DFT results

| crystal | case | method | remark | result |
|---|---|---|---|---|
| H–Si(100)(2×1) with one Si–H bond per dimer atom | O atom (in C3H9HfO3; bonded to C and Hf; one of 3 alike) of the adsorbed product of the step Si-H* + Hf(OMe)4 → Si-Hf(OMe)3* + MeOH, adsorbate coverage of 0.85 per nm² | r²SCAN on r²SCAN+rVV10 geometries | the product may have lower forms | initial-state Bader charge of O (no core hole) -1.24 e; Bader charge of O with the core hole (hole charge included) -0.71 e; Bader electrons gained by the adsorbate upon core-hole creation (overestimates the charge transfer) 0.25; difference between the highest and lowest initial-state O 1s shifts of like atoms 0.08 eV |
| rutile O<sub>2</sub>Ti | F-on-O substitution, charge state +1 | DFT (r2SCAN) | - | mean Bader charge per atom for 2 O atoms lying 3.9 Å from the defect center -1.14 e; Q_O (Bader, single atom at r = 4.0 Å from the defect centre) -1.16 e; mean Bader charge per atom for 2 O atoms lying 4.6 Å from the defect center -1.17 e |